formula	system	theory	remark	mean O 1s ΔBE (initial state, same atoms, defective minus defect-free) [eV]
In-Ga-O in the amorphous phase (In:Ga at. ratio 1:5)	14 O atoms (those within 4 Å of the defect) at an O vacancy holding one H (charge +1; as H on metal; the missing O was bonded to 1 In and 2 Ga; nearest metals Ga at 1.7 Å, In at 2.1 Å, Ga at 2.3 Å, Ga at 3.2 Å and Ga at 3.4 Å)	r²SCAN	not checked against measurements; a learned potential made the glass; without the cell's charged background, about 0.2 eV higher per unit of positive charge	0.22
In-Ga-O in the amorphous phase (In:Ga at. ratio 2:1)	12 O atoms (those within 4 Å of the defect) at an O vacancy (charge 0; the missing O was bonded to 2 In and 2 Ga; nearest metals In at 1.7 Å, Ga at 1.7 Å, In at 2.1 Å, Ga at 2.9 Å and Ga at 3.6 Å)	r²SCAN	not checked against measurements; a learned potential made the glass; includes a lasting rearrangement of the glass	-0.11
In-Zn-O in the amorphous phase (In:Zn at. ratio 5:1)	12 O atoms (those within 4 Å of the defect) at an O vacancy (charge +2; the missing O was bonded to 3 In; nearest metals In at 2.5 Å, In at 2.6 Å, In at 2.6 Å, In at 3.4 Å and In at 3.4 Å)	r²SCAN	not checked against measurements; a learned potential made the glass; without the cell's charged background, about 0.2 eV higher per unit of positive charge	0.31